Computed values

crystal  space group  case  theory  remark  highest zone-center phonon frequency [cm⁻¹]
Ge2NiRu2Si  P3m1  -  MACE-MPA-0 (machine-learned potential)  without LO-TO splitting  216
CdGeO4Sn2  -  two-dimensional (2D) nanosheet, in the Sn2GeZnO4 lattice  DFT-PBEsol  without LO-TO splitting  543